Calculated properties

We ran optB88-vdW//rev-vdW-DF2 on I loss from cyclo[C(CH2CH3)(SiI3)CHCHCHCH]* to the surface, giving cyclo[C(CH2CH3)(SiI2)CHCHCHCH]* + I*, on Co/Si-terminated CoSi2(110) (remark: the same calculation in rev-vdW-DF2 missed its lab check; further bonds break past the saddle) and found that its transition-state energy relative to the adsorbed reactant is 0.33 eV and its transition-state level on the energy profile, with the gas-phase reactant as zero is -1.01 eV.
When RuCl2(CO)2* → RuCl2(CO)* + CO* on Al/Ru-terminated RuAl(110) is calculated with r2SCAN+rVV10//rev-vdW-DF2 (remark: the same calculation in rev-vdW-DF2 missed its lab check; an earlier saddle may be higher; the slab's lower magnetic state isn't used), the transition-state energy relative to the adsorbed reactant is 0.42 eV.
We ran optB88-vdW//rev-vdW-DF2 on the MoI(a) → Mo(a) + I(a) dissociation step on the Si-terminated Mo5Si3(110) facet (remark: the same calculation in rev-vdW-DF2 missed its lab check) and found that its transition-state energy relative to the adsorbed reactant is 1.16 eV.
We ran optB88-vdW//rev-vdW-DF2 on the reaction Ru(EtCp)(dmpd)* → Ru(CH3C(CH)CHC(CH2)CH3)(EtCp)* + H* on Ru(0001) precovered with 7.5 CO per nm² (1.59 nm² cell, dmpd: 2,4-dimethylpentadienyl) (remark: the same calculation in rev-vdW-DF2 missed its lab check on clean surfaces' barriers) and found that its transition-state energy relative to the adsorbed reactant is 0.56 eV and its difference in gas-referenced transition-state energy between the covered and clean surfaces (covered − clean) is -0.23 eV.